Within r2SCAN+rVV10, tetrakis(ethylmethylamido)hafnium adsorbed on a full inhibitor layer of bis(dimethylamino)dimethylsilane (bound by SiMe2(NMe2)2 → SiC6H17N2* + ½ H2; 1.9 per nm²) on bare Ru(0001) (1.57 nm² cell) (remark: not checked against measurements) is found to have a molecular adsorption energy (negative if bound) of -0.83 eV.

The reaction [C2H5O]* + HfCl4 → Cl* + [C2H5O]HfCl3 at a full inhibitor layer of ethanol (bound by EtOH → C2H5O* + ½ H2; 5.9 per nm²), less one molecule per cell, on clean Mo(110) surface (A = 1.54 nm², P = 10 Pa) was studied in transition-state theory on r2SCAN+rVV10 (remark: not checked against measurements; from a constrained structure, not a true saddle; its electronic state is in doubt; the reference layer relaxed to a lower form; the top may be a constrained point on the way into the layer; with estimated vibrations), where its log10 of the net rate per site in s⁻¹, ignoring competing reactions (150 °C) equals -2.2, its log10 of the net rate per site in s⁻¹, ignoring competing reactions (250 °C) equals -1.8 and its log10 of the net rate per site in s⁻¹, ignoring competing reactions (350 °C) equals -1.4.

A C atom (in C2H6N; bonded to 3 H and N; 0.2 Å above the adsorbate-free surface's top heavy atom; one of 2 alike) of reacted Sn(NMe2)4 (split into C7H21N3Sn (with CH3 from the slab, with no bond to the surface) and C2H6N (on Si)) on CH3-terminated α-cristobalite SiO2(101) (4.9 Si-CH3/nm²) (surface coverage 0.61 nm⁻²) was studied in PBEsol ΔSCF on r2SCAN+rVV10 geometries (remark: its lab check passed, but had no case like this; other products may be lower), where its core-level C 1s binding energy (from the vacuum level of the adsorbate-free surface, calibrated to one measured line) equals 289.95 eV.

Within B2GP-PLYP-D3(BJ)//ωB97X-D3(BJ), the gas-phase dissociative electron attachment e⁻ + NI3 → NI2 + I⁻ (remark: not checked against measurements) is found to have a thermochemical threshold energy at 0 K of -1.84 eV.

Within r²SCAN, Sn-doped m-HfO2 (P21/c), 6.25 cat% Sn (epitaxially strained to the (001) plane of the polar phase at +2% biaxial strain, in its own lowest-energy orientation, single Hf30Sn2O64 SQS) (remark: not checked against measurements) is found to have a theoretical band gap (counting any defect levels) of 4.30 eV.

Within RPBE ΔSCF on r2SCAN+rVV10 geometries, a surface W atom (bonded to H and 10 W; level with the adsorbate-free surface's top heavy atom; one of 2 alike) beside the adsorbed product of the step EtSH → SEt* + H* (EtSH dissociates at a bond to H) on clean W(110) surface (surface coverage 0.88 nm⁻²) (remark: its lab check passed, but had no case like this; the product may have lower forms) is found to have a core-level W 4f7/2 binding energy (from the Fermi level, calibrated to one measured line) of 31.19 eV and a core-level W 4f7/2 binding-energy shift (relative to the substrate's own line) of -0.20 eV.

Within DD-PBE0 on HSE06 geometries, gallium-site boron in alpha-GaN (charge +1, spin 1/2, about C3v symmetry, nucleus: Ga with 4 N at 1.93 to 1.94 Å, 1.93 Å from the atom with the most spin, mean of 3 alike) (remark: the isotropic part lacks core polarization) is found to have an isotropic ⁶⁹Ga hyperfine coupling a of -93.9 MHz and an axial ⁶⁹Ga hyperfine coupling b (A∥ = a + 2b) of -0.80 MHz.

Within scalar-relativistic ωB97M-V, a pair of neutral Ta and Tl atoms in vacuum (zero of energy at infinitely separated atoms, lowest electronic state obtained) (remark: not checked against measurements) is found to have an interaction energy (0.45 Å apart) of 7790.2 eV, an interaction energy (0.5 Å apart) of 5447.1 eV, an interaction energy (0.6 Å apart) of 2788.1 eV, an interaction energy (0.7 Å apart) of 1544.4 eV, an interaction energy (0.8 Å apart) of 895.1 eV and an interaction energy (0.9 Å apart) of 537.4 eV.